{"formula": "clean wurtzite ZnO(10-10)", "case": "surface Zn atom (bonded to 3 O, and to Cl of the adsorbate; level with the adsorbate-free surface's top heavy atom) beside reacted SiMe3Cl (split into C3H9Si (on O) and Cl (on Zn)), adsorbate coverage of 0.75 per nm²", "xc": "HSE06 ΔSCF on r2SCAN+rVV10 geometries", "remark": "its lab check passed, but had no case like this; other products may be lower", "Zn 2p3/2 core-level shift with respect to the substrate line [eV]": 0.30}